Computed values

r²SCAN+rVV10 gives Fe2SBr2 in Cmc21 a magnetic moment of 0.0 μB/atom.
r²SCAN+U+rVV10 gives copper metasilicate in P-1 (remark: the magnetic order is undecided) a magnetic moment of 0.0 μB/atom.
r²SCAN0 gives LuSmLa2Ca7O9 in Cmmm (remark: 4f moments left out) a magnetic moment of 0.1 μB/atom.
DFT-r2SCAN gives Cu9Ge in P1 a magnetic moment of 0.0 μB/atom.